Q: What does v2-sregTM give for the (110) surface of Rh3Ni (space group Pmmm) (6.5 Å film)?
A: The electronic DOS in a window of about ±0.2 eV centered on the Fermi energy is 1.586 states/eV per atom, the spin polarisation in the vicinity of the Fermi level is 3.71 % and the largest single-site spin moment (m_max) is 0.837 Bohr magnetons.

Task: estimate the HSE06 result for a (110) slab of Mn1 Rh1 Sb1 (space group F-43m) (8.5 Å film).
Answer: electronic DOS in a window of about ±0.2 eV centered on the Fermi energy 0.434 states/eV per atom, spin polarisation in the vicinity of the Fermi level 11.75 % and largest single-site spin moment (m_max) 4.452 Bohr magnetons

Task: estimate the HSE06 result for a (10-10) slab of Ru3 Sc1 Sn2 (space group P-3m1) (3.9 Å film).
Answer: electronic DOS in a window of about ±0.2 eV centered on the Fermi energy 0.577 states/eV per atom

Q: What does r²SCAN give for a (100) slab of Au1 Pd1 Sn2 Sr1 (space group P4/nmm) (7.0 Å film)?
A: The electronic DOS in a window of about ±0.2 eV centered on the Fermi energy is 0.445 states/eV per atom.

Q: What does r2SCAN+SOC give for the (100) surface of Ti2Mo3Si4 (space group P21/c) (12.3 Å film)?
A: The electronic DOS in a window of about ±0.2 eV centered on the Fermi energy is 0.667 states/eV per atom.

Q: What does PBEsol give for a (010) thin film of Cu3 Ge1 O4 (about 11 Å thick (on the ordered crystal's own axes), with S for the outermost O)?
A: The electronic DOS in a window of about ±0.2 eV centered on the Fermi energy is 0.490 states/eV per atom, the spin polarisation in the vicinity of the Fermi level is -33.51 % and the largest single-site spin moment (m_max) is 0.259 Bohr magnetons.

Q: What does HSE12s give for the (100) surface of Ta4AlSi (space group I422) (6.2 Å film)?
A: The electronic DOS in a window of about ±0.2 eV centered on the Fermi energy is 0.958 states/eV per atom.

Task: estimate the WC result for the (110) surface of L10 CoNi (space group P4/mmm) (6.9 Å film).
Answer: electronic DOS in a window of about ±0.2 eV centered on the Fermi energy 1.292 states/eV per atom, spin polarisation in the vicinity of the Fermi level -76.05 % and largest single-site spin moment (m_max) 1.873 Bohr magnetons